DFT results

crystal  space group  theory  result
ZrSnN2  P2/m  HSE  magnetization M 0.00 μB per atom
Rb4CdW2O6F6  R-3m  r2SCAN+rVV10  ΔH_f -2.64 eV per atom